Calculations on a defect pair of a Ga substitutional on In and a Mo substitutional on In (Ga(In)–Mo(In)) in bixbyite In2O3 (space group Ia-3, cubic) (charge +1, spin 1, on the In site with 6 O at a mean 2.18 Å and the In site with 6 O at a mean 2.19 Å, about C1 symmetry, nucleus: In with 6 O at 2.16 to 2.27 Å, 3.38 Å from the atom with the most spin) with r2SCAN on HSE06 geometries (remark: the isotropic part lacks core polarization) yield an isotropic ¹¹⁵In hyperfine coupling a of 155 MHz and an axial ¹¹⁵In hyperfine coupling b (A∥ = a + 2b) of 1.66 MHz. With HSE06, we obtain for a defect pair of a N substitutional on P and a vacancy on the P sublattice (N(P)–V(P)) in zinc-blende InP (charge 0, spin 1/2, about C1 symmetry, nucleus: In with 4 P at 2.56 to 2.57 Å, 4.27 Å from the atom with the most spin) (remark: this charge is never the stable one; the isotropic part lacks core polarization) an isotropic ¹¹⁵In hyperfine coupling a of 102 MHz and an axial ¹¹⁵In hyperfine coupling b (A∥ = a + 2b) of 5.14 MHz.